Compound & Case & Method & Remark & ¹⁰⁷Ag isotropic hyperfine parameter A_iso [MHz] & Axial component b of the ¹⁰⁷Ag hyperfine tensor (A_∥ = A_iso + 2b) [MHz] \\
\hline
gallium(III) nitride & interstitial silver atom, charge +2, spin 1/2, about Cs symmetry, nucleus: Ag with 5 N at 2.07 to 2.45 Å and 5 Ga at 2.35 to 2.57 Å, part of the defect, 2.07 Å from the atom with the most spin & DD-PBE0 on HSE06 geometries & transition-metal guests' couplings missed their lab check; the orbital term is left out, and may be large & -24.2 & -16.0 \\
zinc(II) oxide & silver–vacancy complex (Ag_Zn–V_O), charge +2, spin 1/2, about Cs symmetry, nucleus: Ag with 3 O at 2.04 to 2.13 Å, part of the defect and with the most spin & DD-PBE0 on HSE06 geometries & transition-metal guests' couplings missed their lab check; the orbital term is left out, and may be large & 87.1 & 26.9 \\